transition-state theory on HSE06-D3(BJ)//r2SCAN+rVV10 run on amorphous HfO2 with 6.7 OH per 100 Å² of surface, reaction O-H* + Hf(NMe2)4 → O-Hf(NMe2)3* + HNMe2 (Hf(NMe2)4 = tetrakis(dimethylamido)hafnium) at a full inhibitor layer of butyl(dimethylamino)dimethylsilane (bound by SiMe2(nBu)(NMe2) + H* → SiC6H15* + C2H7N; 2.5 per nm²), less one molecule per cell,, lateral cell area 1.19 nm², under 10 Pa of gas (remark: not checked against measurements; one patch of a glass that a learned potential made; with estimated vibrations) finished: lg(r_net / s⁻¹) per site, competing pathways excluded, T = 150 °C = -0.2, lg(r_net / s⁻¹) per site, competing pathways excluded, T = 250 °C = -1.4, lg(r_net / s⁻¹) per site, competing pathways excluded, T = 350 °C = -2.3
transition-state theory on optB88-vdW//r2SCAN+rVV10 run on amorphous SiO2 with 4.1 OH per 100 Å² of surface, reaction O-[C3H9Si]* + Al(iBu)3 → O-Al(iBu)2* + [C3H9Si]iBu (Al(iBu)3 = triisobutylaluminium) at a full inhibitor layer of (dimethylamino)trimethylsilane (bound by SiMe3(NMe2) + H* → SiC3H9* + C2H7N; 2.8 per nm²), lateral cell area 1.45 nm², under 10 Pa of gas (remark: not checked against measurements; from a constrained structure, not a true saddle; one patch of a glass that a learned potential made; the slab has a lower form; with estimated vibrations) finished: log10(k/s⁻¹) from the adsorbed state at 250 °C = -9.7
r2SCAN+rVV10 run on bare TiN(100), reaction [C6H6N]* + MoOCl4 → Cl* + [C6H6N]MoOCl3 at a full inhibitor layer of aniline (bound by aniline → C6H6N* + ½ H2; 4.5 per nm²), 1.78 nm² cell (remark: not checked against measurements; other bonds change too; the top may be a constrained point on the way into the layer) finished: ΔETS (vs. separated reactants) = -0.48 eV
r2SCAN+rVV10 run on bare W(110), reaction [C6H6N]* + TaCl5 → Cl* + [C6H6N]TaCl4* at a full inhibitor layer of aniline (bound by aniline → C6H6N* + ½ H2; 2.7 per nm²), 1.48 nm² cell (remark: an unconfirmed saddle) finished: net Bader charge of the reacting W atom at the TS = 0.29 e, net Bader charge of the reacting N atom at the TS = -1.27 e, net Bader charge of the reacting Ta atom at the TS = 2.38 e, net Bader charge of the reacting Cl atom at the TS = -0.67 e
optB88-vdW//r2SCAN+rVV10 run on clean ruthenium (0001) surface, reaction [C6H8]H* + RuO4 → [C6H8]ORuO2(OH)* at a full inhibitor layer of 1-hexyne (bound by BuCCH → C6H9* + ½ H2; 6.3 per nm²), simulation cell cross-section 1.57 nm² (remark: not checked against measurements; an unconfirmed saddle; its electronic state is in doubt; the adsorbed precursor is ionized, so this holds only at about one per cell) finished: activation energy from the adsorbed state = 1.28 eV